Calculated properties

According to HSE06, a neutral P-on-N antisite in B2NP (P-4m2) (64-atom cell) has a mean outward NN displacement Δr around the defect of 0.235 Å and a greatest distance moved by any host atom of 0.283 Å.
At the r²SCAN+rVV10+SOC level, the (001) HfZn2Ga2 surface (Cmcm) (t_film = 7.7 Å) shows a work function of 4.45 eV.
At the PET-OMat-S (machine-learned potential) level, a neutral Cr-site vacancy in MgMnCr4Se8 (F-43m) (28-site supercell, all Δμ = 0 relative to the elemental phases) shows an energy of formation of 2.42 eV.
At the rSCAN level, Co2WSi3 (P-4m2) shows a computed largest spacing between adjacent energy levels near the Fermi level of 0.265 eV and a computed energy of the lowest unoccupied state relative to the highest occupied state of 0.265 eV.
According to vdW-DF2, a neutral Ge-on-Rh antisite in BaPdRhGe2 (I-4m2) (25-site supercell, all Δμ = 0 relative to the elemental phases) (remark: doubtful: it includes the strain energy of another functional's geometry) has an energy of formation of 1.96 eV.
According to PET-OMat-S (machine-learned potential), Ru6Pt4CuNiAl4 (I4/mmm) has a formation energy from the elements of -0.19 eV per atom.
At the r2SCAN level, MgYAu2Zn2 (P-3m1) shows a computed VBM–CBM gap of 0.00 eV.
According to HLE17, MnPdTe4 (C2/m) has a density of states within about 0.2 eV of the Fermi energy of 0.480 states/eV per atom, a spin polarization near the Fermi level of 17.71 % and a maximum spin magnetic moment on a single atom of 3.745 Bohr magnetons.